Computed values

| compound | functional | result |
|---|---|---|
| Cl/Si(111) at +1% strain | VASP (PBE) | grafting energy -0.573 eV per site; ionisation potential 5.67 eV; electron affinity 5.16 eV |
| diamond (111) with mixed F/H/N termination (1/3 ML each) | VASP (PBE) | grafting energy 0.532 eV per site; electron affinity 1.98 eV |